Simulation summary

rearranged OH-bearing amorphous InGaZnO4 slab with 6.9 Br atoms per nm² in place of OH, reaction OH(surface) + 1/2 Br2(g) → Br(surface) + 1/2 O2(g) + 1/2 H2(g), 1.16 nm² cell
functional: rev-vdW-DF2//r2SCAN+rVV10
remark: not checked against measurements; a rebuilt layer, which a real surface needn't reach; one patch of a glass that a learned potential made
mean reaction energy (from zero up to this coverage): 1.47 eV